Calculated properties

- TaNO (C2/m), +2.4% (100) biaxial strain: DFT-r2SCAN distance from N to its farthest first-shell neighbor 2.279 Å, out-of-plane strain normal to (100) -2.391 %
- MgZr$_2$Ir$_3$ (P4/mmm): DFT-r2SCAN mean atomic volume 17 Å³/atom
- Ti$_2$CuAl$_3$ (R-3m), (11-20) plane strained biaxially by +2.25%, remaining dimensions unchanged: r2SCAN+D3(BJ) mean density of states in a window of roughly ±0.2 eV centred on E$_F$ 0.456 states/eV per atom, spin polarization near the Fermi level -42.48 %, maximum site-projected spin moment 0.829 μ_B, E(ε) − E(0) 14.88 meV atom⁻¹, average in-plane normal stress (+ tensile, − compressive) 6.790 GPa
- VSi$_2$ (Fddd): DFT-HSE06 mean density of states in a window of roughly ±0.2 eV centred on E$_F$ 0.255 states/eV per atom
- GaAlSe3 (Cc): SevenNet-0 (machine-learned potential) G$_{Hill}$ 16.09 GPa, Young's modulus (Voigt–Reuss–Hill average) 39.44 GPa, maximum zone-centre phonon frequency ω$_{max}$ of the modelled cell 362.6 cm⁻¹, Voigt-Reuss-Hill Poisson ratio ν$_{VRH}$ 0.226, longitudinal sound speed in the polycrystalline material 3.270 km/s, speed of sound (shear waves, polycrystal) 1.946 km/s
- MgGaBi (F-43m): WC (remark: without LO-TO splitting) highest optical phonon frequency at Γ 224 cm⁻¹
- Sr8RuIr3 (Pm-3m), +1% uniaxial strain along [111]: DFT-PBEsol mean density of states in a window of roughly ±0.4 eV centred on E$_F$ 0.725 states/eV per atom, E(ε) − E(0) 0.181 meV atom⁻¹, σ (uniaxial, tension positive) 0.207 GPa
- HfW$_2$C$_2$ (Immm): HSE12s+SOC mean density of states in a window of roughly ±0.2 eV centred on E$_F$ 0.399 states/eV per atom
- Heusler FeCo2Ge (Fm-3m), +2.4% uniaxial strain along [110]: DFT-r2SCAN density ρ 8.723 g/cc, average distance from each atom to its closest neighbor 2.458 Å, shortest Ge nearest-neighbour distance 2.458 Å, distance from Ge to its farthest first-shell neighbor 2.500 Å, mean transverse strain ε$_{trans}$ -0.624 %
- ZrAgZn2 (P4/mmm): DFT-HSE06 (remark: doubtful: it includes the strain energy of another functional's geometry) formation energy per atom -0.1 eV per atom
- ZnGeAs$_2$ (C2): DFT-r2SCAN computed E$_g$ 0.0 eV; vs measured: ZnGeAs2 (chalcopyrite, I-42d): band gap = 1.15 eV (at Γ)
- Li$_2$MgCdBiSb (Pmm2), strained +5.4% in shear between [001] and [100]: DFT-PBEsol lowest zone-centre optic mode frequency (negative when imaginary) 44.78 cm⁻¹
- ZrSn2S2Se4 (P3m1): r2SCAN+D3(BJ) electron band mass 0.49 m_e
- AsTaO4 (Cm): DFT-HSE06 computed E$_g$ 3.8 eV
- HfNi2Si2 (I4/mmm): DFT-HSE06 mean density of states in a window of roughly ±0.2 eV centred on E$_F$ 0.345 states/eV per atom
- TaIrSi2 (Pmc21): DFT-PBEsol elastic Debye temperature θ$_D$ 312.7 K
- ordered GeTe$_{0.5}$Se$_{0.5}$ (Pm): DFT-r2SCAN (remark: doubtful: it includes the strain energy of another functional's geometry) excess enthalpy over a mechanical mixture of R3m GeTe and R3m GeSe 16.10 meV atom⁻¹
- Ni$_2$Ag$_2$SnSb (P4mm), with the lattice vectors of Ag$_2$Au$_2$SnSb: DFT-r2SCAN lowest zone-centre optic mode frequency (negative when imaginary) -78.86 cm⁻¹
- Sr2PdPt (R3m): HSE12 computed E$_g$ 0.0 eV
- RbKF2 (Fm-3m): DFT-r2SCAN mean atomic volume 18 Å³/atom
- Hf$_2$ZrMoC$_4$ (Pmmm): DFT-r2SCAN formation energy per atom -0.8 eV per atom
- LiO$_2$Cl (Cmcm), P = 1 GPa: rev-vdW-DF2 (remark: doubtful: the differences between the cells may be largely numerical noise or rounding) lowest zone-centre optic mode frequency (negative when imaginary) 43.97 cm⁻¹
- CoPtCu (P4/nmm): MACE-MPA-0 (machine-learned potential) bulk modulus B$_0$ 189 GPa
- TiFe$_4$Au (F-43m): MACE-MPA-0 (machine-learned potential) mean atomic volume 13 Å³/atom
- AgInTeSe (I2$_1$2$_1$2$_1$): DFT-PBEsol maximum zone-centre phonon frequency ω$_{max}$ of the modelled cell 190.0 cm⁻¹, excess enthalpy over a mechanical mixture of I-42d AgInTe$_2$ and I-42d AgInSe$_2$ 11.87 meV atom⁻¹
- hexagonal ZrO (P-62m): DFT (LDA) mean density of states in a window of roughly ±0.4 eV centred on E$_F$ 0.120 states/eV per atom
- BeZn$_2$SeTe$_2$ (P3m1): TM computed E$_g$ 1.1 eV
- WAl (P4/mmm), with the lattice vectors of TiAl: DFT-HSE06 lowest zone-centre optic mode frequency (negative when imaginary) 188.5 cm⁻¹
- VMg4SbAs6 (Cm, #8), in the Mg4VPAs6 lattice: DFT-r2SCAN average distance from each atom to its closest neighbor 2.445 Å, mean distance between the antimony site and the 4 closest atoms 2.548 Å
- LaSc$_2$In$_2$N$_5$ (C2/m): DFT-HSE06 computed E$_g$ 2.4 eV
- AuPbAs (P3m1), with the lattice vectors of AuSnAs: DFT-r2SCAN average distance from each atom to its closest neighbor 2.659 Å, mean distance between the lead site and the 6 closest atoms 2.931 Å
- YCuNiP$_2$ (I-4m2): DFT-PBEsol (ρλ)_c 6.813 10⁻¹⁶ Ω m²